DFT results

Compound  Space group  Method  Heat of formation [eV atom⁻¹]  experiment
Na3LiRe4O16  P-43m  HSE  -1.81  -
VO  #8  r2SCAN+U  -2.08  VO (Fm-3m): formation enthalpy -431 kJ/mol (298 K)
Mn2NiP6  Pnnm  GGA-PBE  -0.45  -
Li₃Mo₆N₈  #166  GGA-PBEsol  -0.71  -
Ni₃Fe₂GeO₈  #160  r²SCAN  -1.53  -
Cu₂(OH)₃Cl  #11  r2SCAN+rVV10  -0.94  Cu4Cl2(OH)6 (atacamite, Pnma): formation enthalpy -396.2 kcal/mol
UNi2Si3  I4/mmm  r²SCAN  -0.56  -
LiIrCdH₆  #216  r²SCAN  -0.28  -